DFT results

Compound	Symmetry	Case	Theory	Remark	Result
monoclinic ordered Mg0.125Zn0.875O	#8	neutral vacancy on the zinc sublattice (V_Zn) (site 5 of 7), pure-element reservoirs, 32-atom supercell	mBEEF	doubtful: it includes the strain energy of another functional's geometry	E_f 5.70 eV
tetragonal Ba1 Se2 Te1	#99	-	rev-vdW-DF2	-	density of states within about 0.4 eV of the Fermi energy 0.273 states/eV per atom
tetragonal Cu19 Pd1	#123	lithium substitutional on copper (Li_Cu) (site 3 of 8), Li doping level: 5.26%	r²SCAN	doubtful: the k-mesh, or the interpolation on it, may be too coarse	lattice parameter along the a axis 3.616 angstrom; cell length c 17.84 angstrom
Zn6SSe2Te3	Cm	neutral Zn interstitial, 24-atom cell, from the pure elements	HSE	-	E_f 2.30 eV
hexagonal perovskite Ba5Ta4O15	-	cadmium substitutional on tantalum (Cd_Ta) (3-fold site), 1 out of 4	r²SCAN	-	net spin magnetisation per cell 3 μB; largest atomic spin magnetic moment 0.952 μB
hexagonal Br2 H1 K1	#194	(11-20) facet, 5.1 Å slab	r2SCAN+rVV10	-	conduction band minimum below the vacuum level 1.52 eV
orthorhombic Au1 Cu3 Ni5	#44	-	MACE-MPA-0 (machine-learned potential)	-	bulk modulus B0 162 GPa
Mo2SeTe3	Pm	sheet, 1 layer	PET-OMat-S (machine-learned potential)	doubtful: it includes the strain energy of another functional's geometry	formation energy from the elements -0.36 eV per atom
tetragonal Fe2 Ir3 Zn1	#123	(101) facet, 5.2 Å slab	PBEsol+SOC	-	density of states within about 0.2 eV of the Fermi energy 1.183 states/eV per atom; largest atomic spin magnetic moment 2.725 μB; largest magnitude of the atomic orbital moment μL 0.114 μB
Fe4 Ni1 Pd2 Pt2	-	(100)-oriented film, slab thickness of about 11 Å, indexed in the ordered cell, Pd atoms nearest the surface replaced with Co	HSE	-	density of states within about 0.2 eV of the Fermi energy 0.331 states/eV per atom; spin polarization near the Fermi level -44.98 %; largest atomic spin magnetic moment 3.499 μB
monoclinic Cl12 Cs2 Ta1 V1	#10	-	LDA	doubtful: it includes the strain energy of another functional's geometry	formation energy from the elements -1.56 eV per atom
tetragonal Ag1 Cu5	#123	-	MACE-MPA-0 (machine-learned potential)	-	minimum optical phonon frequency ω_min at the Γ point (imaginary modes negative) 75.02 cm-1
orthorhombic ordered W0.5Mo0.5SeTe	#25	iodine substitutional on tellurium (I_Te) (next to 3 W), 1 out of 8	rev-vdW-DF2	-	calculated largest eigenvalue gap in the neighborhood of the Fermi level 0.497 eV; calculated energy gap between occupied and unoccupied states 0.000 eV
orthorhombic Ni1 Pd2 Pt3 Si4	#38	-	r²SCAN	-	crystal density 11.65 g/cm^3; mean nearest-neighbour distance 2.454 angstrom; lattice parameter along the a axis 2.982 angstrom; cell length b 9.645 angstrom; cell length c 9.602 angstrom; Ni–neighbour distance averaged over the 13 closest atoms 2.680 angstrom
tetragonal Hf1 Mo1 Ni1 Ti1	#99	neutral vacancy on the titanium sublattice (V_Ti), pure-element reservoirs, 32-atom supercell	GGA-PBEsol	-	E_f 3.34 eV
trigonal As2 Ba3 S8	#164	-	GGA-PBEsol	-	electron effective mass 0.34 m_e